We ran r2SCAN on MoRu₂Zn (P4/mmm, tetragonal) and found that its mean Bader charge (Mo) is 0.83 e, its mean Bader charge (Ru) is -0.56 e and its mean Bader charge (Zn) is 0.29 e.
We ran r2SCAN+rVV10 on KGaSe₃ (P1, triclinic) and found that its mean Bader charge (K) is 0.83 e, its mean Bader charge (Ga) is 1.06 e and its mean Bader charge (Se) is -0.63 e.
When ScZr₃Co₂ (Pmc2₁, orthorhombic) is calculated with r2SCAN, the mean Bader charge (Sc) is 1.41 e, the mean Bader charge (Zr) is 0.82 e and the mean Bader charge (Co) is -1.94 e.
We ran r2SCAN+rVV10 on C₁₁H₁₂Cl₂N₂S₂ (Fdd2, orthorhombic) and found that its mean Bader charge (C) is 0.13 e, its mean Bader charge (H) is 0.20 e, its mean Bader charge (N) is -1.38 e, its mean Bader charge (S) is 0.24 e and its mean Bader charge (Cl) is -0.78 e.
When C₁₄H₁₃ClCuN₂O₆ (P-1, triclinic) is calculated with r2SCAN+rVV10, the mean Bader charge (N) is -1.33 e, the mean Bader charge (H) is 0.24 e, the mean Bader charge (Cu) is 1.11 e, the mean Bader charge (C) is 0.46 e, the mean Bader charge (O) is -1.23 e and the mean Bader charge (Cl) is -0.63 e.
When SrCaY₂Se₄ (P2/m, monoclinic) is calculated with r2SCAN+rVV10, the mean Bader charge (Sr) is 1.40 e, the mean Bader charge (Ca) is 1.43 e, the mean Bader charge (Y) is 1.76 e and the mean Bader charge (Se) is -1.59 e.
We ran r2SCAN+U on AlVF₆ (R-3, rhombohedral) and found that its mean Bader charge (Al) is 2.65 e, its mean Bader charge (V) is 2.19 e and its mean Bader charge (F) is -0.81 e.
When Sc₆Ga₂Al (Immm, orthorhombic) is calculated with r2SCAN, the mean Bader charge (Sc) is 1.13 e, the mean Bader charge (Ga) is -2.18 e and the mean Bader charge (Al) is -2.43 e.
We ran r2SCAN on CaY2Ag6 (P6/mmm) and found that its mean Bader charge (Ca) is 1.39 e, its mean Bader charge (Y) is 1.67 e and its mean Bader charge (Ag) is -0.79 e.
We ran r2SCAN+rVV10 on Tl₄VSe₄ (I-42m, tetragonal) and found that its mean Bader charge (Tl) is 0.52 e, its mean Bader charge (V) is 1.37 e and its mean Bader charge (Se) is -0.86 e.
When Na₂Cu₂PuS₄ (C2/m, monoclinic) is calculated with r2SCAN, the mean Bader charge (Na) is 0.88 e, the mean Bader charge (Cu) is 0.46 e, the mean Bader charge (Pu) is 1.86 e and the mean Bader charge (S) is -1.13 e.
When rhombohedral Cu₉S₅ is calculated with r2SCAN, the mean Bader charge (Cu) is 0.49 e and the mean Bader charge (S) is -0.89 e.
We ran r2SCAN on Zr₃NiPtAuZn₃ (P-6, hexagonal) and found that its mean Bader charge (Zr) is 1.66 e, its mean Bader charge (Ni) is -1.39 e, its mean Bader charge (Pt) is -1.92 e, its mean Bader charge (Au) is -1.32 e and its mean Bader charge (Zn) is -0.12 e.
We ran r2SCAN on RbBeInF6 (P21/m) and found that its mean Bader charge (Rb) is 0.92 e, its mean Bader charge (Be) is 1.78 e, its mean Bader charge (In) is 2.26 e and its mean Bader charge (F) is -0.83 e.
We ran r2SCAN on Sr₂NiGa₃ (Pmm2, orthorhombic) and found that its mean Bader charge (Sr) is 1.37 e, its mean Bader charge (Ni) is -0.79 e and its mean Bader charge (Ga) is -0.65 e.
When HfTa2Rh5 (Pbam) is calculated with r2SCAN, the mean Bader charge (Hf) is 1.69 e, the mean Bader charge (Ta) is 1.43 e and the mean Bader charge (Rh) is -0.91 e.
We ran r2SCAN on SrGa6 (P4/mmm) and found that its mean Bader charge (Sr) is 1.33 e and its mean Bader charge (Ga) is -0.22 e.
When NbI₅ (P-1, triclinic) is calculated with r2SCAN+rVV10, the mean Bader charge (Nb) is 1.75 e and the mean Bader charge (I) is -0.35 e.
We ran r2SCAN on Y₆InP₂Se₃ (C2/m, monoclinic) and found that its mean Bader charge (Y) is 1.75 e, its mean Bader charge (In) is -1.87 e, its mean Bader charge (P) is -2.03 e and its mean Bader charge (Se) is -1.52 e.
When Sr2YCu2CoO7 (Ima2) is calculated with r2SCAN+U, the mean Bader charge (Sr) is 1.61 e, the mean Bader charge (Y) is 2.23 e, the mean Bader charge (Cu) is 1.09 e, the mean Bader charge (Co) is 1.54 e and the mean Bader charge (O) is -1.31 e.
We ran r2SCAN on CoPd4Ag (P4/mmm) and found that its mean Bader charge (Co) is 0.51 e, its mean Bader charge (Pd) is -0.16 e and its mean Bader charge (Ag) is 0.13 e.
We ran r2SCAN on FeRuRhSn (F-43m, cubic) and found that its mean Bader charge (Fe) is 0.68 e, its mean Bader charge (Ru) is -0.60 e, its mean Bader charge (Rh) is -0.73 e and its mean Bader charge (Sn) is 0.65 e.
When Ba₆Pt₂AsI₃ (C2/m, monoclinic) is calculated with r2SCAN+rVV10, the mean Bader charge (Ba) is 1.29 e, the mean Bader charge (Pt) is -1.68 e, the mean Bader charge (As) is -1.83 e and the mean Bader charge (I) is -0.84 e.
We ran r2SCAN on Sc₂ZrAs₂ (P4/mbm, tetragonal) and found that its mean Bader charge (Sc) is 1.46 e, its mean Bader charge (Zr) is 0.74 e and its mean Bader charge (As) is -1.83 e.